* In₂NiSb₃ [C2/c, No. 15]: r2SCAN enthalpy of formation -0.12 eV/atom
* NiFeB [P4/nbm, No. 125]: r2SCAN (remark: the magnetic order is undecided) largest atom-resolved magnetic moment 2.39 μ_B, magnetisation μ0M 1.10 T, magnitude of the spin polarization at the Fermi level 33 %, magnetic energy difference ΔE = E_other − EFM (lowest-energy other order) 3 meV per magnetic atom
* Ti₂CrMg₃N₆ [P2/c, No. 13]: PBEsol density ρ 4.47 g/cm^3, energy above the convex hull of competing phases 52 meV atom⁻¹, density of states at the Fermi level 0.23 per eV per atom
* Cu3Ni2Re2O12 [Pn-3]: r2SCAN+U, by a search for non-collinear orders M_tot (noncollinear) 0.00 μB per formula unit
* MoCoF₇ [P2₁/m, No. 11]: r2SCAN+U+rVV10 magnetization M 0.00 μB/atom
* FeCoZnCuS₄ [P4̄m2, No. 115]: r2SCAN+rVV10 enthalpy of formation -0.41 eV/atom
* Pd₃NiSe [P2₁, No. 4], double counting: fixed, bands: pbesol, kelvin: 600: PBEsol+DMFT at 600 K with a fixed double counting, paramagnetic paramagnetic DMFT band gap 0.0 eV, ratio of the DMFT effective mass to the band mass 1.92, linear specific-heat coefficient γ (DMFT, per f.u.) 14.2 mJ/(mol K²), largest long-lived local moment along one axis in paramagnetic DMFT 0.44 μ_B, max. local √⟨m_z²⟩ (DMFT) 1.03 μ_B
* SrBC₂ [C2/m, No. 12]: the RPA on formation and cohesion (on r2SCAN's orbitals) E_coh (RPA) 5.63 eV/atom, formation energy E_f at the RPA level -0.30 eV/atom